KZnLuH6 [P3m1] by PBE+D4 (remark: doubtful: it includes the strain energy of another functional's geometry) => ΔEf -0.18 eV atom⁻¹
GeS [Fm-3m] by r²SCAN (remark: doubtful: it includes the strain energy of another functional's geometry) => ΔEf -0.15 eV atom⁻¹; vs observed: GeS (orthorhombic, Pnma): formation enthalpy -69 kJ/mol, or -0.358 eV/atom
SnZrGe2S8 [Pmm2] by LDA (remark: doubtful: it includes the strain energy of another functional's geometry) => ΔEf -0.70 eV atom⁻¹
ordered Hf0.25Zr0.5Ti0.25S2 [P3m1] by PET-OMat-S (machine-learned potential) (remark: doubtful: it includes the strain energy of another functional's geometry) => ΔEf -1.47 eV atom⁻¹
Ta2Si4C3Ge3 [P3m1] by PET-MAD-S 1.6 (machine-learned potential) (remark: doubtful: it includes the strain energy of another functional's geometry) => ΔEf 0.32 eV atom⁻¹
ReSeTe [P-3m1] by GGA-PBE (remark: doubtful: it includes the strain energy of another functional's geometry) => ΔEf 0.18 eV atom⁻¹
Rb5PH2 [P4/mmm] by PBE+D3 => ΔEf -0.10 eV atom⁻¹
Hf4TiSnSi2O16 [P-4m2] by LDA => ΔEf -3.38 eV atom⁻¹
HfSiCSn [P3m1] by GGA-PBEsol (remark: doubtful: it includes the strain energy of another functional's geometry) => ΔEf 0.50 eV atom⁻¹
HfTaSi [Pnma] by LAK (remark: doubtful: it includes the strain energy of another functional's geometry) => ΔEf -0.70 eV atom⁻¹
ordered Hg0.5Zn0.5Te [Pm] by PET-OMat-S (machine-learned potential) => ΔEf -0.13 eV atom⁻¹
TaNbO5 [I4mm] by optB88-vdW => ΔEf -2.83 eV atom⁻¹